Calculated properties

gallium monophosphide [F-43m, No. 216], selenium on a phosphorus site at an antiphase domain boundary lying on (110), after sliding sideways from the ideal structure, charge +1, relative to its site in the bulk; PBEsol on rescaled r2SCAN geometries (VASP) (remark: not checked against measurements); site energy (1.0 Å from the fault's middle, beside 1 P and 3 Ga): 0.484 eV; site energy (2.9 Å from the fault's middle, beside 4 Ga): -0.013 eV
intermediate complex in the gas-phase addition reaction of OsO4 with BH3 giving OsH(O)3(BH2O), singlet, with both the old and the new bonds; ωB97M-V//ωB97X-D3(BJ) (remark: not checked against measurements); enthalpy at 298 K relative to the separated reactants: -29.5 kJ/mol
clean Ru(0001) vs. amorphous Al2O3 with 7.2 OH/nm², initial uptake of tricarbonyl(trimethylenemethane)ruthenium after the inhibitor acetic acid (100 Pa; a layer with a one-molecule gap in each cell wherever it stays), precursor at 10 Pa; transition-state theory on optB88-vdW//r2SCAN+rVV10 (no better than guessing on published processes) (remark: r2SCAN+rVV10 missed its lab check on sticking probabilities; first steps on ideal surfaces, not a film's selectivity; one patch of a glass that a learned potential made; the slab has a lower form; this approach missed its lab check on selectivity; uptake on Al2O3 is rough; uptake on Ru(0001) is rough); log10 of the uptake rate on Ru(0001) over that on Al2O3 (350 °C): -3.8
low-density non-crystalline InGaZnO4 (mass density 5.24 g/cm³), In atom (bonded to 6 O; 3.76 Å from the defect) at interstitial H (charge -1; as H on metal; nearest metals In at 1.8 Å, In at 1.9 Å, Zn at 2.8 Å, Zn at 3.0 Å and Zn at 3.3 Å); LAK on r2SCAN geometries (remark: such values missed their lab check, which had only other elements; a learned potential made the glass; usually not the lowest form at this charge; includes a lasting rearrangement of the glass; the sign means little, as η is near 1); quadrupole coupling C_Q of ¹¹⁵In: -119 MHz
monoclinic hafnium(IV) oxide, Ru_Hf defect, net spin 2 μB at charge +2 and 3 μB at charge +1; r2SCAN (remark: a lower electronic state was found; such values missed their lab check); effective phonon energy (charge +2, along the +2/+1 configuration coordinate): 29 meV; relaxation energy (charge +1, from the geometry of charge +2): 1.25 eV; Huang Rhys factor (charge +1, from the geometry of charge +2): 46; effective phonon energy (charge +1, along the +2/+1 configuration coordinate): 23 meV; emission width at 0 K (electron capture at charge +2): 0.53 eV
substitutional N at the O site in a-InGaZnO with In:Ga:Zn = 5:1:3, at an O site originally bonded to In at 2.07 Å, Zn at 2.15 Å, In at 2.23 Å, In at 2.34 Å; HSE06 (relaxed in HSE06) (remark: a learned potential made the glass; not checked against measurements, and a related check on crystals missed; one site in one model; may include the glass's own relaxation); transition level below conduction band (+1/0): 0.73 eV; transition level below conduction band (0/-1): 0.17 eV; transition level above valence band (+1/-1): 1.83 eV; transition level above valence band (+1/0): 1.55 eV; transition level above valence band (0/-1): 2.10 eV
the gas-phase dissociative electron attachment e⁻ + P(vinyl)2 → P(vinyl) + C2H3⁻; CCSD(T)//ωB97X-D3(BJ) (remark: not checked against measurements); thermochemical threshold energy at 0 K: 2.45 eV
B2 IrLu [Pm-3m, No. 221], r2SCAN structure; LAK; product ρλ of resistivity and mean free path (constant mean free path): 22.3 ×10⁻¹⁶ Ω m²
gaseous Ga(OMe), name: methoxogallium; ωB97X-D3(BJ); zero-point energy: 1.107 eV; lowest harmonic wavenumber: 31 cm-1; highest harmonic wavenumber: 3082 cm-1
gas-phase dissociation InH3⁺ (in loosely held pieces) → InH2 + H⁺; ωB97M-V//ωB97X-D3(BJ) (remark: not checked against measurements); dissociation energy at 0 K: 6.86 eV
elemental ruthenium [Fm-3m, No. 225], slip by 1/6[11-2] on the (111) plane, under 2% tensile biaxial strain in the plane; r2SCAN (remark: not checked against measurements); unstable stacking fault energy (relaxed only along the normal): 493 mJ/m²; fraction of the slip at the energy's maximum (relaxed only along the normal): 0.45; greatest restoring stress (relaxed only along the normal): 10.79 GPa; fault energy after the whole slip (relaxed only along the normal): -747 mJ/m²
a-Si3N4 surface model with 4.3 NH2 sites and 4.3 NH sites per nm², etch step (*N)2SiF2 + HF(g) → (*N)SiF3 + *NH (HF breaking the Si-N back bond; once the site has reacted with 1 HF), at the Si that starts bonded to F at 1.59, F at 1.61, N at 1.73 and N at 1.75 Å, whose 1.73 Å bond breaks, 1.16 nm² cell; HSE06-D3(BJ)//r2SCAN+rVV10 with a CCSD(T) cluster correction (remark: not checked against measurements; its edge-sharing tetrahedra may be unusually reactive; one patch of a glass that a learned potential made; one site of one small amorphous model; the surface is metastable, as it has a lower form); reaction energy (from the separated reactants to the product): -0.10 eV
perovskite SrTiO3 with 5 Ba for Sr in 8 formula units, one quasi-random cell, stress-free, space group Cm, pseudocubic axes a ≤ b ≤ c; r2SCAN+rVV10 (remark: not checked against measurements; the cell is polar, so this may be a frozen ferroelectric's response; omits the quantum motion that keeps real SrTiO3 non-polar; includes local shifts around the defects); ionic polarization from formal charges: 19.7 μC/cm²
AlH(CH3)2 adsorbed on Al-terminated RuAl(100); detailed balance with unit sticking on RPBE//rev-vdW-DF2 (remark: the same calculation in rev-vdW-DF2 missed its lab check on binding energies); log10 of the desorption rate constant in s⁻¹ (200 °C): 5.8; log10 of the desorption rate constant in s⁻¹ (300 °C): 8.0; log10 of the desorption rate constant in s⁻¹ (400 °C): 9.5
gaseous As(iPr)Cl2⁺, doublet, cation of: dichloro(isopropyl)arsine; ωB97X-D3(BJ); Hirshfeld charge on the As atom: 0.53 e; Hirshfeld charge on the isopropyl ligand: 0.33 e; Hirshfeld charge on each Cl atom: 0.07 e; Hirshfeld spin population on the As atom: 0.52; Hirshfeld spin population on the isopropyl ligand: 0.23; Hirshfeld spin population on each Cl atom: 0.12
gaseous InMe2(Me-amd), name: (N,N'-dimethylacetamidinato)dimethylindium; ωB97M-V//ωB97X-D3(BJ) (remark: the ion is at best metastable); In 5p share of the extra electron's orbital in the rearranged anion: 49 %; In 5s share of the extra electron's orbital in the rearranged anion: 22 %; C 2p share of the extra electron's orbital in the rearranged anion: 11 %; H 1s share of the extra electron's orbital in the rearranged anion: 5 %; share of the extra electron's orbital in the rearranged anion that lies outside the free atoms' occupied shells: 7 %; root-mean-square radius of the extra electron's orbital in the rearranged anion: 2.2 Å